Computed values

## an N vacancy near the interface of Si3N4 on Si(001), 3.7 Å into the amorphous Si3N4 from interface 1, at a site bonded to 3 Si
DFT-HSE06 results
remark: one site in one model
M_tot (spin) for charge state +1: 0.00 μB
shortest Si-Si distance across the vacancy in charge state +1: 2.49 Å

## amorphous In-Ga-Zn oxide (In:Ga:Zn = 1:3:2), O atom (bonded to 1 In and 2 Ga; 2.63 Å from the defect) at an O vacancy (charge 0; the missing O was bonded to 1 In and 2 Ga; nearest metals Ga at 1.5 Å, Ga at 1.6 Å, In at 2.7 Å, Zn at 3.3 Å and In at 3.5 Å)
HSE06 on r2SCAN geometries results
remark: such values missed their lab check; a learned potential made the glass
C_Q(¹⁷O): 5.31 MHz

## PF₃* on Ir(111)
RPBE//rev-vdW-DF2 results
remark: the same calculation in rev-vdW-DF2 missed its lab check
adsorbate binding energy (negative = attractive): -1.33 eV
reaction energy to form it from the gases HF, PH₃ and H₂: -2.35 eV

## InGaZnO₄ (amorphous), In atom (bonded to 5 O; 3.21 Å from the defect) at interstitial H (charge +1; as a hydroxyl; nearest metals In at 2.4 Å, In at 2.7 Å, Zn at 2.8 Å, Ga at 2.8 Å and In at 2.9 Å)
HSE06 on r2SCAN geometries results
remark: such values missed their lab check, which had only other elements; a learned potential made the glass
¹¹⁵In nuclear quadrupole coupling constant (C_Q): -224 MHz

## α-quartz silicon dioxide [P3₂21], As–B defect pair (AsSi–BSi), charge -1, spin 1/2, about C1 symmetry, nucleus: O with 1 Si at 1.61 Å and 1 As at 1.75 Å, 1.75 Å from the atom with the most spin
DD-PBE0 on HSE06 geometries results
remark: this charge is never the stable one
¹⁷O A_iso: -22.2 MHz
¹⁷O anisotropic HFCC A_aniso (A∥ = A_iso + 2A_aniso): -6.96 MHz
e²qQ/h for ¹⁷O: -7.79 MHz
Voronoi spin population of the atom: 0.036 electrons

## C11b TaNi₂, crystal structure from r2SCAN
LAK results
remark: the lattice has imaginary phonons at 295 K in one or more functionals
ballistic conductance per unit area across the (001) plane: 0.431 ×10¹⁵ S/m²
ballistic conductance per unit area across the (100) plane: 0.541 ×10¹⁵ S/m²
ballistic conductance per unit area across the (110) plane: 0.598 ×10¹⁵ S/m²
ballistic conductance per unit area across the (101) plane: 0.535 ×10¹⁵ S/m²
ballistic conductance per unit area across the (111) plane: 0.589 ×10¹⁵ S/m²

## surface step MoO(OH)Cl₂* + H* → MoOCl₂* + H₂O* on the (111) face of molybdenum
rev-vdW-DF2 results
remark: the saddle is only one stage's, and another may be higher; DFT didn't follow the whole path
dTS(Mo-O), breaking bond: 2.16 Å
O-H bond length in the transition state (forming bond): 1.39 Å
modulus of the imaginary harmonic frequency of the transition structure on a rigid slab: 1235 cm-1
net Bader charge on the adsorbate in the activated complex: -1.73 e
ZPE(TS) − ZPE(reactant state): -0.07 eV

## free pair of neutral molybdenum and lead atoms, lowest-energy state found, zero impact parameter, as a function of c.m. collision energy
scalar-relativistic LDA results
remark: not checked against measurements; lacks spin-orbit coupling, which matters here
apsis of the collision at 1 eV: 2.032 Å
apsis of the collision at 3 eV: 1.941 Å
apsis of the collision at 10 eV: 1.769 Å
apsis of the collision at 30 eV: 1.545 Å
apsis of the collision at 100 eV: 1.251 Å

## wz-AlN:Mg,Si with 16.7% Mg and 16.7% Si as percentages of all cation sites, (0001) film, in-plane biaxial strain 0%, a single quasi-random Al₃₂Mg₈Si₈N₄₈ configuration
DFT-PBEsol results
remark: not checked against measurements
piezoelectrically stiffened longitudinal sound velocity along the c axis: 10.40 km s⁻¹

## rhombohedral antimony(III) telluride, Sb-site Mo (MoSb), chemical potentials referenced to the elemental phases
DFT-HSE06 results
remark: an unsure finite-size correction; a hybrid suits this metal reservoir poorly; not checked against measurements
formation energy with the Fermi level at midgap: 0.05 eV
equilibrium charge state for a mid-gap Fermi level: 0.00 e
defect formation energy of the 0 charge state for EF at the valence band edge: 0.05 eV

## gaseous RhF2(OH), name: difluoro(hydroxo)rhodium
CCSD(T)//ωB97X-D3(BJ) results
remark: not checked against measurements
first vertical ionization energy: 10.90 eV
E(neutral) − E(anion) with both at the neutral equilibrium geometry: 2.58 eV
adiabatic EA: 3.07 eV
vertical detachment energy of the anion: 3.60 eV

## substitutional Cl on the Al sublattice at the (211) twin boundary in θ-CuAl₂, 0.74 nm² per solute atom
DFT-r2SCAN results
remark: not checked against measurements; the solute relaxes over 1 Å off that site
E_seg at the most stable segregation site, relative to a substitutional site in bulk CuAl₂ (negative if bound): -0.69 eV

## amorphous In-Ga-Zn-O (In:Ga:Zn = 1:2:1), O atom (bonded to 3 Ga and 1 Zn; 3.05 Å from the defect) at an O vacancy (charge +2; the missing O was bonded to 1 In and 2 Ga; nearest metals In at 1.8 Å, Ga at 2.1 Å, Ga at 2.9 Å, Zn at 3.2 Å and Ga at 3.3 Å)
LAK on r2SCAN geometries results
remark: such values missed their lab check; a learned potential made the glass
C_Q(¹⁷O): 3.79 MHz

## one calcium atom on an unsupported 1H-phase MoS₂ monolayer with one sulfur vacancy on the upper side
RPBE on r2SCAN+rVV10 geometries results
remark: not checked against measurements; an electronic state is unsure
penetration barrier from above, relative to the landing site: 7.22 eV
penetration barrier from below, relative to the landing site: 6.01 eV

## wurtzite Al₀.₆₇Sc₀.₃₃N(0001) capacitor with Re(0001) electrodes under short-circuit boundary conditions, 8 cation monolayers, zigzag-chain minority-cation order, hcp Re epitaxially strained to the film, abrupt interfaces, single-domain state
PBEsol with a finer k-mesh on r2SCAN+rVV10 geometries results
remark: the same calculation in HSE06 missed its lab check
electron SBH at the interface on the tail side of the polarization vector: 0.97 eV
EC − EF at the interface that the polarisation points towards: 1.07 eV
depth of the valence-band maximum below the electrode Fermi level (P away from the interface): 1.87 eV
depth of the valence-band maximum below the electrode Fermi level (P toward the interface): 1.77 eV

## single Nb atom adsorbed on Ru(0001), adsorbed without reacting with the surface
r2SCAN+rVV10 results
remark: this method missed its lab check
adsorption energy relative to the isolated gas-phase atom (positive = exothermic): 6.86 eV

## amorphous In-Ga-Zn-O (In:Ga:Zn = 2:1:3), O atom (bonded to 2 In and 2 Zn at 1.97 to 2.23 Å), undefected host, quenched structure no. 2
HSE06 on r2SCAN geometries results
remark: such values missed their lab check; a learned potential made the glass
C_Q(¹⁷O): 5.94 MHz

## fluorinated monoclinic HfO2(-111), with 18.3 F per nm², ligand transfer F* + TiCl4 → Cl* + TiFCl3, which hands Cl to a top Hf atom (originally bonded to 5 F and 3 O), 1.31 nm² cell
ωB97M-V//r2SCAN+rVV10 results
remark: not checked against measurements; the ligand ends on another atom; the starting site has a lower form; the surface is metastable, as it has a lower form
energy change of reaction, separated reactants to products after desorption: 0.09 eV
E_des(product): 0.58 eV

## clean RuAl(110) surface after uptake of 16.0 N atoms/nm², 1.00 nm² slab cell
r2SCAN+rVV10 results
remark: a rebuilt layer, which a real surface needn't reach; from a provisional projection; r2SCAN+rVV10's magnetism here may be an artefact
mean Al–Ru back-bond ICOHP on the unmodified surface (bonds that stay intact, surface Al later lifted and bonded to 3 added N): -2.08 eV
bond-averaged ICOHP after modification between a lifted surface Al bound to 3 added N and the Ru neighbours to which it is still back-bonded: -0.70 eV

## one Ni atom on suspended single-layer 1H-MoS₂ with one O substituting for S on the upper side
rev-vdW-DF2 on r2SCAN+rVV10 geometries results
remark: not checked against measurements
penetration barrier from above, relative to the landing site: 3.73 eV
penetration barrier from below, relative to the landing site: 4.20 eV

## gas-phase reaction Rh(allyl)(CO)2 + H2 → RhH(CO)2 + propene
ωB97M-V//PBE0-D3(BJ) results
remark: not checked against measurements
ΔH(298 K) of reaction: 99.4 kJ mol⁻¹
Gibbs energy change on reaction at 298 K and 1 bar: 77 kJ mol⁻¹
Gibbs energy change on reaction at 500 K and 1 bar: 62 kJ mol⁻¹
Gibbs energy change on reaction at 700 K and 1 bar: 48 kJ mol⁻¹

## gas-phase dissociative ionization e⁻ + Ru(MeCp) → Ru⁺ + MeCp + 2 e⁻
B2GP-PLYP-D3(BJ)//ωB97X-D3(BJ) results
remark: not checked against measurements; an atom's spin-orbit lowering may be too small
thermodynamic threshold (T = 0 K): 10.57 eV

## Mo-O bond breaking by Cl⁻(aq) in MoO₃ modeled as a MoO₂(OH)-OMoO₂OH cluster, 3 added explicit waters, c(etchant) = 1 mol/L, via initial addition of the new group to the metal
LC-ωPBE-D3(BJ)/SMD//B3LYP-D4 results
remark: this method missed its lab check; the metal has fewer neighbors than in many solids, so may react far more easily than its film; the metal may hold too few waters; ωB97M-V's barriers on metals are below measured ones; forms with a further bridge, which can be much lower, were left out
effective activation Gibbs energy at 25 °C (maximum rise above the lowest preceding minimum, reactants included): 35.0 kJ mol⁻¹
lg(k/s⁻¹) per bond from Eyring theory at 25 °C and c(etchant) = 1 mol/L: 6.7

## NbBe₁₂ [I4/mmm], crystal structure from r2SCAN
HSE06 + Boltzmann transport with a constant mean free path results
remark: the same calculation in r2SCAN missed its lab check
295 K ordinary Hall coeff. (low field, B along a, − for electrons, + for holes): 4.36 ×10⁻¹⁰ m³/C
ordinary weak-field Hall coefficient at 295 K with the field along the c axis (negative for electron-like carriers): 8.65 ×10⁻¹⁰ m³/C
orientation-averaged normal Hall coefficient at 295 K (low field, negative for n-type conduction): 5.79 ×10⁻¹⁰ m³/C

## 3-atom Cu cluster on bare bixbyite In2O3(111), lowest-lying isomer found, unreacted with the support
DFT-PBEsol results
remark: the same calculation in r2SCAN+rVV10 missed its lab check
island binding energy per atom with respect to well-separated adatoms (> 0 if bound): -0.06 eV
energy per metal atom referenced to the bulk phase of the metal: 1.11 eV
cohesive energy per atom of the adsorbed cluster, including its bonding to the surface, vs. free atoms (positive = bound): 2.97 eV

## the gas-phase dissociative ionization e⁻ + CHF3 → CHF2⁺ + F + 2 e⁻
ωB97M-V//ωB97X-D3(BJ) results
thermodynamic threshold (T = 0 K): 14.04 eV

## Ruddlesden-Popper Ca3Ti2O7, (001) film at 0% biaxial strain, space group Cmc21, the ideal Ruddlesden-Popper cell's axes a ≤ b
DFT (LDA) results
remark: the same calculation in r2SCAN+rVV10 missed its lab check; the cell is polar, so this may be a frozen ferroelectric's response; r2SCAN+rVV10 missed a lab check of how strain shifts anatase's soft mode
soft phonon frequency for polarization along a: 133 cm-1
soft-mode frequency along the b axis: 133 cm-1
frequency of the c-polarised soft phonon: 222 cm-1
soft-mode dielectric strength normalised to the sum over all polar phonons (E ∥ a): 0.18
ratio of the soft-mode dielectric strength to the ionic permittivity along b: 0.18
proportion of the ionic dielectric response along c arising from the soft phonon: 0.27

## the reaction Ta(NH)Br4* + H* → Ta(NH)Br3* + HBr* on N-terminated ε-TaN(10-11)
rev-vdW-DF2 results
remark: this method puts whole depositions too far uphill
surface reaction energy ΔE, each adsorbate in its own cell: 1.59 eV

## TiBr₃(ads) on TiSi(210) (Si-term., b < c < a)
rev-vdW-DF2 results
change in zero-point energy upon adsorption: 0.02 eV
Bader net charge Q_ads: -0.36 e
work-function difference between the surface with and without the adsorbate, one adsorbate per 0.97 nm²: 0.08 eV
harmonic ν_max of the adsorbate: 287 cm-1

## free pair of neutral iodine and hafnium atoms, lowest-energy electronic solution found, vs. two non-interacting atoms
scalar-relativistic CCSD(T) results
remark: not checked against measurements; lacks spin-orbit coupling, which matters here
interatomic potential at 1.1 Å: 197.1 eV
interatomic potential at 1.2 Å: 131.5 eV
interatomic potential at 1.3 Å: 88.95 eV
interatomic potential at 1.4 Å: 60.62 eV
interatomic potential at 1.5 Å: 41.10 eV
interatomic potential at 1.6 Å: 27.29 eV

## amorphous In-Ga-Zn-O (In:Ga:Zn = 5:1:6), O atom (bonded to 1 In and 3 Zn; 2.57 Å from the defect) at interstitial H (charge -1; as H on metal; nearest metals Zn at 1.9 Å, In at 2.0 Å, In at 2.2 Å, Zn at 3.2 Å and Ga at 3.3 Å)
DFT-r2SCAN results
remark: not checked against measurements; a learned potential made the glass; usually not the lowest form at this charge; without the cell's charged background, about 0.2 eV higher per unit of positive charge; with the core hole its sign may differ
initial-state O 1s core-level binding energy shift relative to the O average in the defect-free film: 0.05 eV
initial-state contribution to the O 1s binding energy shift, referenced to the same atom with no defect present: -0.20 eV

## amorphous In-Ga-Zn-O (In:Ga:Zn = 2:1:1), In atom (bonded to 6 O; 3.65 Å from the defect) at an O vacancy holding one H (charge -1; as H on metal; the missing O was bonded to 3 In and 1 Zn; nearest metals Ga at 1.6 Å, In at 1.7 Å, In at 2.4 Å, Zn at 3.0 Å and In at 3.6 Å)
DFT-r2SCAN results
remark: not checked against measurements; a learned potential made the glass; metals trap two of the electrons, and in HSE06 such forms are almost never as stable as charge +1; without the cell's charged background, about 0.2 eV higher per unit of positive charge; with the core hole its sign may differ
initial-state In 1s core-level binding energy shift relative to the In average in the defect-free film: 0.51 eV
initial-state contribution to the In 1s binding energy shift, referenced to the same atom with no defect present: 0.17 eV